First-principles data

Ga3N2P(1 0 0) slab (C2, #5), 5.1 Å film by r²SCAN → CBM depth below vacuum 4.38 eV
ordered CdS0.5Se0.5(1 1 0) slab (I-42d, #122), 8.4 Å film by r²SCAN → surface energy γ 0.40 J/m^2
Ca2Ag3AlSn4 (P-4m2, #115), neutral missing Ag atom (5-fold site), 30-atom cell by GGA-PBEsol → near-Fermi-level density of states (DOS, window half-width ≈ 0.4 eV) 0.279 states/eV per atom
ScPd4As2(0 0 1) slab (P42/mnm, #136), 6.0 Å film by r²SCAN → surface energy γ 1.21 J/m^2